When the (110) surface of SrMg2CrN4 [Pmn21, #31] (thickness t = 8.8 Å) is calculated with LDA+U (remark: doubtful: it includes the strain energy of another functional's geometry), the specific surface energy is 1.17 J/m².